Within HSE06 hybrid DFT, a pair made of a carbon dopant on an oxygen site and a carbon dopant on an oxygen site in α-aluminum(III) oxide (-1 charge state, S = 1/2, symmetry close to C1) is found to have a net spin on all the Al atoms of 0.18 electrons, a net spin on all the C atoms of 0.70 electrons and a net spin on all the O atoms of 0.12 electrons.
Within PBEsol on HSE06 geometries, a pair made of a zinc dopant on an aluminum site and hydrogen in an interstitial position in w-aluminium nitride (Q = -1, S = 1/2, point group ~Cs) (remark: this charge is never the stable one) is found to have a net spin on all the Al atoms of 0.11 electrons, a net spin on all the H atoms of 0.48 electrons, a net spin on all the N atoms of 0.41 electrons and a net spin on all the Zn atoms of 0.00 electrons.